Computed values

With r2SCAN meta-GGA, we obtain for SnClF (P4/nmm) a decomposition energy ΔE$_{d}$ (compound minus competing phases) of 58 meV/atom.